Simulation summary

Pd3Pt2Cu4 (C2/m) | DFT (r2SCAN) | electrons per atom (filled shells, Pd 4d): 9.4 | band centre from the Fermi level (filled shells, Pd 4d): -2.72 eV | electrons per atom (filled shells, Pt 5d): 9.2 | band centre from the Fermi level (filled shells, Pt 5d): -2.86 eV | electrons per atom (filled shells, Cu 3d): 9.7 | band centre from the Fermi level (filled shells, Cu 3d): -2.19 eV
FePm3O6 (Cmc21, #36) | r2SCAN+U | electrons per atom (filled shells, Pm 5d): 1.2 | band centre from the valence band top (filled shells, Pm 5d): -2.35 eV | electrons per atom (filled shells, Fe 3d): 5.7 | band centre from the valence band top (filled shells, Fe 3d): -4.89 eV | electrons per atom (filled shells, O 2p): 4.9 | band centre from the valence band top (filled shells, O 2p): -1.82 eV
BaEuI2F2 (P4mm) | r2SCAN+rVV10 | electrons per atom (filled shells, Ba 5p): 6.0 | band centre from the valence band top (filled shells, Ba 5p): -14.32 eV | electrons per atom (filled shells, Eu 5d): 0.8 | band centre from the valence band top (filled shells, Eu 5d): -5.49 eV | electrons per atom (filled shells, Eu 4f): 7.0 | band centre from the valence band top (filled shells, Eu 4f): -0.08 eV
K4SnSiS6 (P1) | r2SCAN+rVV10 | electrons per atom (filled shells, K 3p): 6.0 | band centre from the valence band top (filled shells, K 3p): -12.64 eV | electrons per atom (filled shells, Sn 5s): 1.1 | band centre from the valence band top (filled shells, Sn 5s): -7.96 eV | electrons per atom (filled shells, Sn 5p): 2.0 | electrons per atom (filled shells, Si 3p): 2.2
K5OIBr2 (Immm, #71) | r2SCAN+rVV10 | electrons per atom (filled shells, K 3p): 6.0 | band centre from the valence band top (filled shells, K 3p): -14.26 eV | electrons per atom (filled shells, O 2p): 5.4 | band centre from the valence band top (filled shells, O 2p): -0.54 eV | electrons per atom (filled shells, I 5p): 5.7 | band centre from the valence band top (filled shells, I 5p): -3.46 eV
TiRb2P2 (Ibam, #72) | r2SCAN+rVV10 | electrons per atom (filled shells, Rb 4p): 6.0 | band centre from the valence band top (filled shells, Rb 4p): -11.95 eV | electrons per atom (filled shells, Ti 3d): 2.7 | band centre from the valence band top (filled shells, Ti 3d): -1.95 eV | electrons per atom (filled shells, P 3p): 4.3 | band centre from the valence band top (filled shells, P 3p): -1.85 eV
Ga2InCsI8 (R-3, #148) | r2SCAN+rVV10 | electrons per atom (filled shells, Cs 5p): 6.0 | band centre from the valence band top (filled shells, Cs 5p): -7.89 eV | electrons per atom (filled shells, In 5s): 2.0 | band centre from the valence band top (filled shells, In 5s): -2.55 eV | electrons per atom (filled shells, In 5p): 1.0 | electrons per atom (filled shells, Ga 4s): 1.1
Ga6RhCa2 (C2/m, #12) | DFT (r2SCAN) | electrons per atom (filled shells, Rh 4d): 8.4 | band centre from the Fermi level (filled shells, Rh 4d): -2.56 eV | electrons per atom (filled shells, Ga 4s): 1.2 | band centre from the Fermi level (filled shells, Ga 4s): -6.19 eV | electrons per atom (filled shells, Ga 4p): 2.3 | band centre from the Fermi level (filled shells, Ga 4p): -3.23 eV